Calculated properties

crystal & space group & theory & remark & result \\
\hline
NbW$_2$ & Cmcm & DFT-PBEsol & - & min. optical phonon freq. at Γ (imag. as negative) 123.9 cm^-1 \\
Pb2SeBr2 & R-3m & rVV10 & - & elastic constant C$_{13}$ 18.08 GPa; elastic constant C$_{33}$ 30.24 GPa; elastic constant C$_{44}$ 13.27 GPa; ν$_{VRH}$ 0.293 \\
rubidium tantalate & Cmmm & DFT (r2SCAN) & - & formation energy per atom -2.9 eV atom⁻¹ \\
MgMn$_3$SeTe$_3$ & C2 & WC & - & maximum local spin moment 4.010 Bohr magnetons \\
NbS$_5$Se$_5$Ti$_4$ & P3m1 & rVV10 & without LO-TO splitting & highest phonon wavenumber at q = 0 (without LO–TO splitting) 356 cm^-1 \\
Ge6SSeTe4 & P3m1 & rVV10 & - & calculated E$_g$ 0.5 eV \\
CNNbZr & P2$_1$/m & DFT (LDA) & doubtful: it includes the strain energy of another functional's geometry & formation energy per atom -1.3 eV atom⁻¹ \\
Rh$_2$RuZn & I$\bar{4}$m2 & hybrid DFT (HSE06) & - & cell volume per atom 13 A^3/atom \\